rev-vdW-DF2 predicts that the reaction Mo(CH2CHCH2)Cp(CO)2* + O* → Mo(CH2CHCH2)Cp(CO)* + CO2* on Mo(110) (remark: this method missed its lab check) has a barrier height from the separately adsorbed reactants of 1.89 eV.
optB88-vdW//rev-vdW-DF2 gives the elementary step CCH₂CH₂CHCCH₂CHC* + O* → CCH₂CH₂CCCH₂CHC* + OH* on Ir(211) (remark: the same calculation in rev-vdW-DF2 missed its lab check) a barrier height from the separately adsorbed reactants of 1.42 eV.